We ran HSE06 on PbTiO3 (space group Amm2) and found that its calculated E_gap is 3.40 eV.
When the (110) surface of ScAlN2 (space group P4/mmm) (10.7 Å film) is calculated with HSE06, the calculated E_gap is 2.49 eV.
We ran HSE06@PBE on a (010) film of LaYO3 (about 8 Å thick (on the ordered crystal's own axes)) and found that its calculated E_gap is 4.31 eV.
When MgZnO2 (space group Cmmm) is calculated with GW (G₀W₀@PBE), the calculated E_gap is 3.82 eV. When Mg0.5Zn0.5O (alloy) is measured, the band gap is 4.5 eV (film).
When the tin diselenide (110) surface (space group I-42d) (t_film = 22.3 Å) is calculated with HSE06@PBE, the calculated E_gap is 1.96 eV. Measurements on bulk SnSe2 (P-3m1) find a band gap of 1.02 eV.
We ran AM05 on sulfur (space group Pm-3m) and found that its calculated E_gap is 0.00 eV. In experiments on S (Fddd), the band gap is 2.6 eV (300 K).
When the LaFeSi (100) surface (space group P4/nmm) (t_film = 6.1 Å) is calculated with vdW-DF-C09, the calculated E_gap is 0.00 eV.
We ran GW (G₀W₀@PBE) on ScAl2InN4 (space group Cmmm) and found that its calculated E_gap is 2.62 eV.
When GaAlN2 (space group P3m1) is calculated with HSE06@PBE, the calculated E_gap is 3.99 eV.
We ran HSE06@PBE on zircon (ZrSiO4) and found that its calculated E_gap is 6.89 eV. As measured, ZrSiO4 (I41/amd) has a band gap of 6.5 eV (body-centred tetragonal, approximate experimental value).
We ran r²SCAN on Ba3Si6N2O12 (space group P-3) and found that its calculated E_gap is 5.33 eV. In experiments on it, the optical gap is 5.25 eV (powder, Tauc plot with exponent 1/2, diffuse reflectance).
We ran HSE06@PBE on the (110) surface of zinc-blende GaP (space group F-43m) (5.8 Å film) and found that its calculated E_gap is 1.10 eV. When bulk GaP (zincblende, F-43m) is measured, the band gap is 2.25 eV (indirect).
We ran HSE06@PBE on Cd2SSe (space group P3m1) and found that its calculated E_gap is 1.48 eV.
When the InAlPAs (010) surface (space group Cc) (t_film = 8.2 Å) is calculated with PBEsol, the calculated E_gap is 1.27 eV.
We ran PBEsol on HfO2 (space group P42/nmc) and found that its calculated E_gap is 4.44 eV. As measured, HfO2 (amorphous) has a band gap of 5.7 eV (electron energy loss spectroscopy).
When the alpha-quartz silica (0001) surface (space group P3121) (t_film = 10.9 Å) is calculated with HSE06@PBE, the calculated E_gap is 5.66 eV. As measured, bulk SiO2 (quartz, P3121) has a band gap of 9.0 eV (approximate).
When the HfZrN2 (010) surface (space group C2/m) (t_film = 4.8 Å) is calculated with revPBE, the calculated E_gap is 0.00 eV.
We ran PBE0@PBE on the (110) surface of ZnO (space group F-43m) (8.0 Å film) and found that its calculated E_gap is 3.63 eV. Measurements on bulk ZnO (zinc blende, F-43m) find a band gap of 3.27 eV.
When InGaS2 (space group R3m) is calculated with r2SCAN+D3(BJ), the calculated E_gap is 1.35 eV.
We ran PBE on the Ni3CuSn2 (11-20) surface (space group P-6m2) (t_film = 8.6 Å) and found that its calculated E_gap is 0.00 eV.
We ran PBE0@PBE on the monoclinic indium germanate (110) surface (t_film = 10.5 Å) and found that its calculated E_gap is 4.13 eV. Experiment gives bulk In2Ge2O7 (C2/m) a band gap of 4.43 eV.
We ran LAK on Cd4SSeTe2 (space group Pmm2) and found that its calculated E_gap is 1.21 eV.
When NaGaSi2O6 clinopyroxene is calculated with rSCAN, the calculated E_gap is 5.18 eV.
We ran PBE0 on rock-salt cesium fluoride (space group Fm-3m) and found that its calculated E_gap is 7.94 eV. Experimentally, it has a band gap of 9.8 eV (rock salt, mostly low-temperature values).
When wurtzite magnesium oxide is calculated with HSE03, the calculated E_gap is 4.83 eV. In the lab, MgO (rocksalt, Fm-3m) shows a band gap of 7.77 eV (300 K).
We ran HSE06@PBE on the tantalum pentoxide (010) surface (space group Cmmm) (t_film = 19.5 Å) and found that its calculated E_gap is 2.85 eV. When bulk Ta2O5 (phase not stated) is measured, the band gap is 3.9 eV.
We ran PBE0@PBE on the (11-20) surface of GeSi3 (space group P3m1) (3.8 Å film, hydrogen-capped) and found that its calculated E_gap is 4.38 eV.
When the TiRuGe (001) surface (space group P4/nmm) (t_film = 18.2 Å) is calculated with revPBE, the calculated E_gap is 0.00 eV.
When Cs6BiSb (space group P4/mmm) is calculated with LAK, the calculated E_gap is 0.71 eV.
When Rb2LiInCl6 (space group Fm-3m) is calculated with HSE06@PBE, the calculated E_gap is 4.36 eV.
When CoNiCu (space group P3m1) is calculated with PBEsol, the calculated E_gap is 0.00 eV.
We ran PBE+D3 on Ga4B2Sb5P (space group P1) and found that its calculated E_gap is 0.20 eV.